Simulation summary

HSE06 gives the O–O complex (O(i)–O(i)) in HfO2 [Pca2_1, #29] (charge +1, spin 1/2, about C1 symmetry, nucleus: O with 1 O at 1.32 Å and 3 Hf at 2.15 to 2.80 Å, part of the defect, 1.32 Å from the atom with the most spin) (remark: this charge is never the stable one; the electron may be partly the host's own) an isotropic part of the ¹⁷O hyperfine tensor of -30.5 MHz, a ¹⁷O dipolar hyperfine coupling T (A∥ = a_iso + 2T) of -59.0 MHz, an eQV_zz/h at the ¹⁷O nucleus of -15.0 MHz, a quadrupolar asymmetry parameter ηQ of 0.53, an atomic spin population (Voronoi partitioning) of 0.319 electrons and an atomic s spin population ρs (PAW sphere) of 0.005 electrons.
PBEsol on HSE06 geometries predicts that the Ca–C complex (Ca(Al)–C(O)) in sapphire (Al2O3) (charge -1, spin 1, about C1 symmetry, nucleus: O with 3 Al at 1.81 to 1.98 Å and 1 Ca at 2.27 Å, 2.71 Å from the atom with the most spin) has an isotropic part of the ¹⁷O hyperfine tensor of -11.0 MHz, a ¹⁷O dipolar hyperfine coupling T (A∥ = a_iso + 2T) of -4.79 MHz, an eQV_zz/h at the ¹⁷O nucleus of 2.89 MHz and an atomic spin population (Voronoi partitioning) of 0.058 electrons.
HSE06 gives the Si–Al complex (Si(Hf)–Al(Hf)) in ordered Hf0.5Zr0.5O2 [Pc, #7] (polar orthorhombic phase, Hf and Zr in alternate (001) planes, charge 0, spin 1/2, about C1 symmetry, nucleus: O with 2 Hf at 2.04 to 2.13 Å and 1 Zr at 2.15 Å, 4.85 Å from the atom with the most spin) (remark: a lower, rearranged state exists) an isotropic part of the ¹⁷O hyperfine tensor of -3.40 MHz, a ¹⁷O dipolar hyperfine coupling T (A∥ = a_iso + 2T) of -2.74 MHz, an eQV_zz/h at the ¹⁷O nucleus of 1.45 MHz, a quadrupolar asymmetry parameter ηQ of 0.47, an atomic spin population (Voronoi partitioning) of 0.015 electrons and an atomic s spin population ρs (PAW sphere) of 0.001 electrons.
r2SCAN on HSE06 geometries gives Te replacing O (Te(O)) in baddeleyite (ZrO2) (charge +1, spin 1/2, on the O site with 3 Zr at a mean 2.09 Å, about C1 symmetry, nucleus: O with 3 Zr at 2.05 to 2.31 Å, 2.64 Å from the atom with the most spin) (remark: this charge is never the stable one; in a test radical the isotropic part was over 25% off the all-electron value) an isotropic part of the ¹⁷O hyperfine tensor of -24.9 MHz and a ¹⁷O dipolar hyperfine coupling T (A∥ = a_iso + 2T) of -15.0 MHz.